Simulation summary

RbNi4(PO4)3 (Pnnm) was studied in r²SCAN+U, where its valence band edge splitting ΔEv between spin channels equals 0.36 eV and its conduction band edge splitting ΔEc between spin channels equals 0.21 eV.
Within r²SCAN+rVV10, triclinic Cd2CP2O6Cl2·5H2O (No. 2) is found to have a second-order elastic constant C45 of 0.4 GPa, a second-order elastic constant C46 of 0.3 GPa and a second-order elastic constant C56 of -0.9 GPa.
triclinic C6H16N2S4W (No. 2) was studied in r²SCAN+rVV10, where its average partial charge on nitrogen by Bader partitioning equals -1.12 e, its average partial charge on hydrogen by Bader partitioning equals 0.20 e, its average partial charge on tungsten by Bader partitioning equals 1.83 e, its average partial charge on carbon by Bader partitioning equals 0.10 e and its average partial charge on sulfur by Bader partitioning equals -0.84 e.
Within r²SCAN, tetragonal Y5Fe2Zn (No. 140) is found to have an atomic volume of 25.1 Å3/atom.
Within r²SCAN, Sr4CaNb3O12 (Im-3m) is found to have an average partial charge on strontium by Bader partitioning of 1.65 e, an average partial charge on calcium by Bader partitioning of 1.52 e, an average partial charge on niobium by Bader partitioning of 2.74 e and an average partial charge on oxygen by Bader partitioning of -1.36 e.
Within r²SCAN, orthorhombic Sr2BeHfS5 (No. 36) is found to have an energy separation between the two highest valence bands of 0.00 eV.
Cs3HgZn2F9 (P-3m1) was studied in r²SCAN, where its me* (∥ ab) equals 0.49 m₀ and its electron effective mass along c equals 0.58 m₀.
Within r²SCAN + spin-orbit coupling, FrAg3S2 (P-3m1) is found to have a valence-band spin splitting Δv of 0.00 meV, a valence-band spin-splitting strength αv of 0.00 eV Å, a SOC-induced conduction-band spin splitting of 0.00 meV and a conduction-band spin-splitting coefficient α of 0.00 eV Å.
hexagonal GaVS2 (No. 187) was studied in r²SCAN, where its bulk resistivity times mean free path along the axis where the product is largest equals 37.9 ×10⁻¹⁶ Ω m².
Within r²SCAN+rVV10, hexagonal La2PtSe (No. 194) is found to have a formation enthalpy of -1.66 eV atom⁻¹.
orthorhombic LaHf2Sn (No. 63) was studied in r²SCAN (remark: metallic, and in good metals electrons carry most of the heat), where its ratio of bulk to shear moduli (K/G) equals 1.71, its longitudinal sound velocity equals 3.77 km s⁻¹, its shear sound velocity equals 2.16 km s⁻¹, its vm equals 2.40 km s⁻¹, its Debye temperature equals 237 K and its glass limit of κ_lat equals 0.49 W/m·K.
tetragonal Rb4VTe4 (No. 137) was studied in r²SCAN+rVV10, where its formation enthalpy equals -1.00 eV atom⁻¹.
cubic Ca2Pt2O7 (No. 227) was studied in r²SCAN, where its μ_0M_s equals 0.17 T and its Fermi-level spin polarization equals -76 %.
orthorhombic Ca2Cu2Ge3 (No. 63) was studied in r²SCAN, where its CIELAB lightness L* equals 71, its color coordinate a* equals -2, its colour coordinate b* equals -6 and its CIELAB chroma C* equals 6.
Within r²SCAN+rVV10, C14H30O22S2Zn (P-1) is found to have a number of 3d electrons per zinc atom in filled states of 10, a mean energy of the filled zinc 3d states measured from the valence band edge of -3.76 eV, a number of 1s electrons per hydrogen atom in filled states of 0.4, a mean energy of the filled hydrogen 1s states measured from the valence band edge of -7.02 eV, a number of 2p electrons per carbon atom in filled states of 2.7 and a mean energy of the filled carbon 2p states measured from the valence band edge of -5.19 eV.
Within r²SCAN, monoclinic ScZr6Rh2 (No. 12) is found to have a hyperbolic spectral bandwidth Δ(ħω) of 0.00 eV and an average interband ε₂ between 800 and 2500 nm of 49.
KMnF3 (Pnma) was studied in r²SCAN+U, where its mean Bader basin volume V_Bader of K equals 18.6 Å^3, its mean Bader basin volume V_Bader of Mn equals 9.6 Å^3 and its mean Bader basin volume V_Bader of F equals 14.9 Å^3.
Within r²SCAN+rVV10, Sr3YSe4 (Cmmm) is found to have a bulk modulus B0 of 56 GPa.
Within r²SCAN, orthorhombic MgRh6In5 (No. 65) is found to have an ε2 at 0.5 eV excluding the intraband (Drude) term of 17, an ε2 at 0.75 eV excluding the intraband (Drude) term of 24, an ε2 at 1 eV excluding the intraband (Drude) term of 24, an ε2 at 1.25 eV excluding the intraband (Drude) term of 22, an ε2 at 1.5 eV excluding the intraband (Drude) term of 19 and an ε2 at 2 eV excluding the intraband (Drude) term of 18.
monoclinic Ce(CN2)Br (No. 11) was studied in r²SCAN, where its dNN(C–N) equals 1.21 Å, its dNN(Ce–N) equals 2.56 Å and its dNN(Ce–Br) equals 3.15 Å.
Within r²SCAN+rVV10 shifted to the HSE06 gap, C13H19N3O2 (P21) is found to have a lowest photon energy with direct absorption coefficient α_dir ≥ 1 μm⁻¹ of 4.90 eV, a calculated E_onset − Eg of 0.05 eV, a lowest photon energy with direct absorption coefficient α_dir ≥ 10 μm⁻¹ of 4.90 eV, a direct absorption coefficient at 589 nm of 0.00 per μm and a photovoltaic efficiency limit of a 0.5 μm film from direct optical transitions of 0.0 %.
Within r²SCAN+rVV10, rhombohedral Y8Ge3BiTe4 (No. 166) is found to have a real relative permittivity (n² − k²) at 633 nm of 7.6 and an optical dielectric constant (imaginary part, 633 nm) of 12.
Within r²SCAN, trigonal Sr6Sn2N (No. 164) is found to have a main component Vzz of the EFG tensor at N of 0.80 ×10²¹ V/m², a N quadrupolar asymmetry parameter ηQ of 0.00, a N NQCC (absolute value) of 0.397 MHz and a highest zero-field quadrupole resonance frequency of the N nuclei of 0.298 MHz.
tetragonal CaMg6Zr (No. 123) was studied in r²SCAN, where its number of 4d electrons per zirconium atom in filled states equals 3.9 and its EF-referenced center of mass of the occupied Zr 4d partial DOS equals -1.12 eV.
The 119Sn Mössbauer spectrum of InSnF5 (Immm) was studied in r²SCAN, where its isomeric shift of Sn referred to CaSnO3 or SnO2 equals 4.53 mm/s, its tin quadrupole splitting Δ equals 0.85 mm/s, its main component Vzz of the EFG tensor at Sn equals 8.97 ×10²¹ V/m² and its Sn quadrupolar asymmetry parameter ηQ equals 0.97.
monoclinic La4Ni2InGe4 (No. 12) was studied in r²SCAN, where its formation enthalpy equals -0.80 eV atom⁻¹.
Within r²SCAN, Hf3TiBi2P2 (P3m1) is found to have a density of states at the Fermi level with spin-orbit coupling of 0.25 per eV per atom.
tetragonal TiPdZn6 (No. 123) was studied in r²SCAN, where its formation enthalpy equals -0.30 eV atom⁻¹.
trigonal AcAlIO6 (No. 149) was studied in r²SCAN, where its Fermi-level density of states equals 0.085 per eV per atom.
Within r²SCAN, monoclinic Sm4Pd4Si3 (No. 15) is found to have an atomic volume of 20.1 Å3/atom.
orthorhombic LaCu2Zn (No. 62) was studied in r²SCAN, where its main component Vzz of the EFG tensor at La equals 10.0 ×10²¹ V/m², its La quadrupolar asymmetry parameter ηQ equals 0.80, its La NQCC (absolute value) equals 50.0 MHz, its highest zero-field quadrupole resonance frequency of the La nuclei equals 9.99 MHz, its main component Vzz of the EFG tensor at Zn equals -3.27 ×10²¹ V/m² and its Zn quadrupolar asymmetry parameter ηQ equals 0.51.
Within r²SCAN, tetragonal Cr2Ni9Ge (No. 123) is found to have a relative change in magnetic moment per unit volumetric strain, (dM/M)/(dV/V) of 2.49 and a bulk modulus of 200 GPa.